elementary step HCOOH* → HCOO* + H* on O-covered Mo(110) with 6.2 preadsorbed O atoms per nm², 1.12 nm² of surface per periodic cell
functional: harmonic transition-state theory on optB88-vdW//rev-vdW-DF2
remark: the same calculation in rev-vdW-DF2 missed its lab check on clean surfaces' barriers; the barrier may be too high, as the path starts above the reactants' lowest state
log10 of the reverse rate constant in s⁻¹ at 300 °C, per site at unit coverages: -0.1

dissociation of adsorbed Cl2 into 2 Cl adatoms on the Si-terminated NiSi2(111) surface
functional: harmonic transition-state theory on optB88-vdW//rev-vdW-DF2
remark: the same calculation in rev-vdW-DF2 missed its lab check on barriers; no saddle, as the path falls straight to the products; a reactant or product has no intact minimum
log10 of the reverse rate constant in s⁻¹ at 300 °C, per site at unit coverages: -19.0

reaction TiF4* + SiCl3* → TiF3* + SiCl3F* on Si-terminated C49-TiSi2(021) (axes a < c < b)
functional: harmonic transition-state theory on rev-vdW-DF2
remark: this method missed its lab check on barriers; the surface itself rearranges; the saddle is only one stage's, and another may be higher; DFT didn't follow the whole path
log10 of the reverse rate constant in s⁻¹ at 300 °C, per site at unit coverages: 4.4

*Nb(CH3)3Cl → *Nb(CH3)3 + *Cl on NbSi2(10-12) (Si-terminated)
functional: harmonic transition-state theory on r²SCAN+rVV10//rev-vdW-DF2
remark: the same calculation in rev-vdW-DF2 missed its lab check on barriers; the surface itself rearranges; the barrier may be far too high, as the path may not begin at the reactant's lowest pose
log10 of the reverse rate constant in s⁻¹ at 300 °C, per site at unit coverages: 2.1

the reaction SiIOH* → SiOH* + I* on Si-terminated tetragonal MoSi2(112)
functional: harmonic transition-state theory on RPBE//rev-vdW-DF2
remark: the surface itself rearranges
log10 of the reverse rate constant in s⁻¹ at 300 °C, per site at unit coverages: 8.2

the reaction SiI3* → SiI2* + I* on Si-terminated TaSi2(10-12)
functional: harmonic transition-state theory on optB88-vdW//rev-vdW-DF2
remark: the same calculation in rev-vdW-DF2 missed its lab check on barriers; the surface itself rearranges
log10 of the reverse rate constant in s⁻¹ at 300 °C, per site at unit coverages: 8.6

splitting of Al(CH3)2F* into co-products Al(CH3)F* and CH3* on the (110) face of tungsten
functional: harmonic transition-state theory on rev-vdW-DF2
remark: this method missed its lab check on barriers; no saddle, as the path falls straight to the products
log10 of the reverse rate constant in s⁻¹ at 300 °C, per site at unit coverages: 8.8
common logarithm of the reaction probability per molecule striking the surface from the gas at 300 °C: 0.0

surface reaction Al(C2H5)(CH3)(a) → Al(C2H5)(a) + CH3(a) over Al-terminated TiAl(110) (γ phase)
functional: harmonic transition-state theory on rev-vdW-DF2
remark: this method missed its lab check on barriers; no saddle, as the path falls straight to the products; a reactant or product has no intact minimum
log10 of the reverse rate constant in s⁻¹ at 300 °C, per site at unit coverages: 11.1

reaction Co(iPr-amd)2* → Co(CH3CH(CH3)NC(CH2)NCH(CH3)CH3)(iPr-amd)* + H* on Si-terminated CoSi2(111), iPr-amd: N,N'-diisopropylacetamidinate
functional: harmonic transition-state theory on RPBE//rev-vdW-DF2
remark: may be bound too weakly, as this method favours another spin
log10 of the reverse rate constant in s⁻¹ at 300 °C, per site at unit coverages: 0.8
common logarithm of the reaction probability per molecule striking the surface from the gas at 300 °C: -25.8

the reaction CH2NC* → CHNC* + H* on Sc/Si-terminated ScSi(010) (axes c < a < b)
functional: harmonic transition-state theory on optB88-vdW//rev-vdW-DF2
remark: the same calculation in rev-vdW-DF2 missed its lab check on barriers; the program warned about an electronic state
log10 of the reverse rate constant in s⁻¹ at 300 °C, per site at unit coverages: 5.3

AlH3* + CuCl* → AlH3Cl* + Cu* on θ-CuAl2(001) (Al termination)
functional: harmonic transition-state theory on optB88-vdW//rev-vdW-DF2
remark: the same calculation in rev-vdW-DF2 missed its lab check on barriers; the surface itself rearranges; the saddle is only one stage's, and another may be higher; DFT didn't follow the whole path
log10 of the reverse rate constant in s⁻¹ at 300 °C, per site at unit coverages: 9.1

formation of Mo(C6H6)* and NH3* from Mo(C6H6)(NH3)* on the Mo/N-terminated (001) facet of β-phase Mo2N
functional: harmonic transition-state theory on RPBE//rev-vdW-DF2
remark: the program warned about an electronic state
log10 of the reverse rate constant in s⁻¹ at 300 °C, per site at unit coverages: -1.0

SiI2N(C(CH3)(NCH(CH3)2))(CH(CH3)2)* → SiIN(C(CH3)(NCH(CH3)2))(CH(CH3)2)* + I* on the Ni/Si-terminated NiSi(111) surface
functional: harmonic transition-state theory on optB88-vdW//rev-vdW-DF2
remark: the same calculation in rev-vdW-DF2 missed its lab check on barriers; the surface itself rearranges; the saddle has no imaginary mode on a rigid slab; close to its periodic image, so may depend on the cell's size
log10 of the reverse rate constant in s⁻¹ at 300 °C, per site at unit coverages: 7.2

the reaction Ti(C2H4)F3* → TiF3* + C2H4* on Al-terminated Al3Ti(110)
functional: harmonic transition-state theory on r²SCAN+rVV10//rev-vdW-DF2
remark: the same calculation in rev-vdW-DF2 missed its lab check on barriers; may include the slab's own magnetism
log10 of the reverse rate constant in s⁻¹ at 300 °C, per site at unit coverages: 10.5

decomposition of surface-bound CH3CH(CH3)OH to surface-bound CH3CH(CH3)O and hydrogen adatom on Cu(111)
functional: harmonic transition-state theory on RPBE//rev-vdW-DF2
log10 of the reverse rate constant in s⁻¹ at 300 °C, per site at unit coverages: 4.8
common logarithm of the reaction probability per molecule striking the surface from the gas at 300 °C: -15.4

the reaction SiH3N(C(CH3)(NCH3))(CH3)* → Me-amd* + SiH3* on Ru(10-11), Me-amd: N,N'-dimethylacetamidinate
functional: harmonic transition-state theory on r²SCAN+rVV10//rev-vdW-DF2
remark: the same calculation in rev-vdW-DF2 missed its lab check on barriers; it probably has a faster way to split; only an estimate, as no saddle converged; a reactant or product has no intact minimum
log10 of the reverse rate constant in s⁻¹ at 300 °C, per site at unit coverages: -26.8